Simulation summary

formula, space group, case, method, remark, result
VRu2B, "P21/m, no. 11", -, r²SCAN, -, volume per atom 11 Å³ per atom
Al3CrO6, "R-3, no. 148", -, HSE, -, volume per atom 9 Å³ per atom
Ti2Nb3C, "P21/m, no. 11", treated as non-magnetic, r²SCAN, -, mass per unit volume 6.90 g/cm³; atomisation energy per atom 6.39 eV/atom; electronic density of states at the Fermi level N(EF) 1.015 per eV per atom
Cs4(CN)Br3, Aem2, -, r²SCAN, -, volume per atom 36 Å³ per atom
Ca4Y4Mn2Fe2GaZr3O24, Cc, -, r²SCAN, -, magnetic moment 0.0 μB per atom
HfSn2O6, P42/mnm, -, r²SCAN+rVV10, -, mass per unit volume 7.75 g/cm³; energy above the lowest-energy combination of other phases 39 meV atom⁻¹; atomisation energy per atom 5.96 eV/atom
calcite-type aluminum orthoborate, -, (10-14) surface, r²SCAN, -, IP 7.8 eV
Nb12MnIr3, "Fm-3, no. 202", -, r²SCAN, the magnetic order is undecided, magnetic moment 0.0 μB per atom
LaMgNiN3, P4/nmm, -, r²SCAN, the magnetic order is undecided, magnetic moment 0.2 μB per atom
TiAu6, "C2/m, no. 12", compare: mixture, BEEF-vdW against the same mixture relaxed again, -, BEEF-vdW energy relative to the mixture of competing phases 8 meV atom⁻¹
BiGa2O5, "Pnma, no. 62", -, r²SCAN+rVV10, -, E_form -1.7 eV/atom
BaNiTe3, "C2/m, no. 12", -, r²SCAN, -, volume per atom 31 Å³ per atom